Computed values

DD-PBE0 on HSE06 geometries gives Pt(Zn) in wurtzite ZnO (charge -1, spin 1/2, about Cs symmetry, nucleus: Zn with 4 O at 1.95 to 2.02 Å, 3.73 Å from the atom with the most spin) (remark: the isotropic part lacks core polarization) an isotropic ⁶⁷Zn hyperfine coupling a of 8.02 MHz and an axial ⁶⁷Zn hyperfine coupling b (A∥ = a + 2b) of 0.70 MHz.